Calculated properties

| Formula | System | Functional | Remark | Solute trapping energy at the most stable trap site relative to an interstitial site in bulk W, negative if trapped [eV] |
|---|---|---|---|---|
| H segregated at the Σ9 (114)[1-10] symmetric tilt grain boundary in bcc W | one solute atom per 0.85 nm² | r2SCAN meta-GGA | this method missed its lab check | -1.07 |